Simulation summary

Within PBEsol, Ge3ZrSn2O9 [P-3m1] is found to have an electron band mass of 0.45 m0.

Within r2SCAN, vanadium monocarbide [Fm3̄m] (on the lattice of NbC) (remark: doubtful: the cells may be in different spin or electronic states, so their differences needn't come from the stated change) is found to have an electronic DOS in a window of about ±0.2 eV centered on the Fermi energy of 0.809 states/eV per atom and a ⟨v_F⟩ of 3.338 10⁵ m/s.

Within PBE, C₂N₄Nb₃Zr₃ [P4mm] (-1.5% biaxial strain in the (001) plane) is found to have an electronic DOS in a window of about ±0.4 eV centered on the Fermi energy of 0.350 states/eV per atom and an average in-plane stress (σ_xx + σ_yy)/2 (tensile > 0) of -11.41 GPa.

Within PBEsol, CdMnSe₂ [Cm] (+2.25% uniaxial strain along [001]) is found to have an electron band mass of 0.15 m0.

Within r2SCAN, La₃Ni₅O₁₄Si [P3] is found to have a magnetic moment of 0.30 Bohr magnetons per atom.

Within vdW-DF-cx, GaInO₃ [R3c] is found to have a calculated minimum direct band gap of 1.760 eV. Experiment gives GaInO3 (β-Ga2O3 type, C2/m) a band gap of 3.3 eV (approximate).

GePtZr [F4̄3m] (at 6 GPa) was studied in PBEsol, where its lattice parameter along the a axis equals 6.063 angstrom, its mass per unit volume equals 10.70 g/cm³, its average nearest-neighbor distance ⟨d_NN⟩ equals 2.625 angstrom, its minimum first-shell distance around Zr equals 2.625 angstrom, its largest Zr–ligand distance in the first coordination shell equals 2.625 angstrom and its (V − V_0)/V_0 equals -3.417 %.

CaCd₂O₄Zn [P3m1] was studied in HSE06@PBE, where its calculated band gap equals 1.79 eV.

GaN₈ScY₆ [C2/m] (+3% uniaxial strain along [010]) was studied in PET-OMat-S+D3(BJ) (machine-learned potential), where its E(ε) − E(0) equals 9.272 meV/atom and its uniaxial stress (tension positive) equals 6.987 GPa.

Ag [Fm-3m] was studied in PBEsol, where its mass per unit volume equals 10.75 g/cm³ and its lattice parameter along the a axis equals 4.055 angstrom. In the lab, Ag (Fm-3m) shows a density of 10.5 g/cm³ (bulk) and a = 4.085 Å.

dicobalt arsenide [P4/nmm] was studied in r2SCAN, where its mass per unit volume equals 8.687 g/cm³, its average nearest-neighbor distance ⟨d_NN⟩ equals 2.299 angstrom, its lattice parameter along the a axis equals 3.571 angstrom, its lattice parameter c equals 5.780 angstrom and its first-shell ⟨d⟩ at the Co site equals 2.547 angstrom. In experiments on Co2As (phase not stated), the density is 8.28 g/cm³.

Within vdW-DF-cx, a nanosheet of FeMg₂O₆ (remark: doubtful: the run may have ended in a false, metastable or unconverged electronic or spin state) is found to have a work function Φ of 8.15 eV.